Formula	Symmetry	Method	Result
CoCa3C4	C2/m	DFT (PBEsol)	lowest optical phonon frequency at Γ (imaginary shown as negative) 79.64 cm-1
ordered Mg0.5Cd0.5S	R-3m	DFT-LDA	lowest optical phonon frequency at Γ (imaginary shown as negative) 63.32 cm-1
ordered W0.5Mo0.5Ru	P4/mmm	DFT (PBEsol)	intrinsic resistivity at 300 K 13 uOhm cm
CdLaPt2Al2	P-3m1	r2SCAN meta-GGA	ΔE_f -0.9 eV per atom